Calculated properties

Hf3Zr3GeSi2 in P-62m, on the lattice of Hf3Ti3GeSi2
functional: PET-OMat-S (machine-learned potential)
Hill-averaged shear modulus GH: 69.21 GPa
Hill-averaged Young's modulus: 186.0 GPa
elastic constant C11: 290.2 GPa
elastic constant C12: 157.3 GPa
elastic constant C13: 166.7 GPa
elastic constant C33: 233.6 GPa

MgHg2ZnTe4 in R3m
functional: HSE06
calculated E_gap: 0.98 eV